Crystal  Space group  Case  Functional  Remark  Result
ordered AlP0.75Sb0.25  Cm  neutral Al vacancy (site 4 of 4), supercell size: 32 atoms, reference: pure elements  DFT-PBEsol  -  energy of formation 4.26 eV
2H-WTe2  -  2D form, 2 ML  rVV10  -  VBM depth below vacuum 4.79 eV
orthorhombic LiInSe2(010)  -  4.2 Å thick layer  DFT-PBEsol  -  electron affinity χ 3.91 eV
ordered YSc0.5In0.5N2  Cm  -  MACE-MPA-0 (machine-learned potential)  -  modulus of rigidity (Hill average) 99.74 GPa; VRH Young's modulus 246.3 GPa
ordered AgAl0.5Ga0.5Se2  I-4  neutral Al-on-Ag antisite defect (site 2 of 2), supercell size: 40 atoms, reference: pure elements  DFT-PBE  doubtful  energy of formation 1.23 eV
ZrWCS  P-6m2  O substituting for S (next to 6 Zr), 1 in 8  DFT-PBEsol  -  unit cell dimension a 3.278 angstrom; cell parameter along the c axis 11.57 angstrom; mean dopant-site bond length (CN = 6) 2.511 angstrom; ΔV_atom/V_atom -2.183 %
TaVO5  P21/m  (010) surface, 3.7 Å film  DFT-r2SCAN  -  electron affinity χ 4.94 eV
NbZrCN  P3m1  -  SevenNet-l3i5 (machine-learned potential)  -  modulus of rigidity (Hill average) 139.2 GPa; VRH Young's modulus 358.1 GPa; elastic constant C11 454.3 GPa; elastic constant C12 190.6 GPa; elastic constant C13 184.9 GPa; elastic constant C33 491.6 GPa